tetragonal SnF2
functional: DFT (PBEsol)
remark: doubtful
lattice constant c: 8.184 Å
mean distance to the nearest neighbour: 2.126 Å
shortest distance between two atoms: 2.126 Å

rhombohedral GeTe, Sb atom occupying a Te lattice site, 1 in 16
functional: r2SCAN meta-GGA
remark: doubtful
lattice constant c: 11.20 Å

stannite-type Cu2HgSiTe4, B atom occupying a Si lattice site, 1 in 4
functional: DFT (PBEsol)
remark: doubtful
lattice constant c: 11.70 Å

YBr (P-3m1), La substituting for Y, 12.5% La
functional: r²SCAN+D3(BJ)
lattice constant c: 10.03 Å

monoclinic SbTaO4 (Pc, #7)
functional: DFT (PBEsol)
remark: doubtful
lattice constant c: 5.466 Å
mean distance from Sb to its 3 nearest neighbours: 2.096 Å

hexagonal TiFe6Ge6 (P6/mmm, #191), Si atom occupying a Ge lattice site (site 1 of 3), 16.7% Si
functional: DFT (PBE)
lattice constant c: 8.031 Å
mean distance from the doped site to its 8 nearest neighbours: 2.587 Å

D019 NbCo3, Ti atom occupying a Nb lattice site, 1 in 6
functional: DFT (PBE)
remark: doubtful
lattice constant c: 4.164 Å
change in volume per atom: 0.521 %

tetragonal Hf2GeSiO8 (I-4, #82)
functional: DFT (PBEsol)
remark: doubtful
lattice constant c: 10.41 Å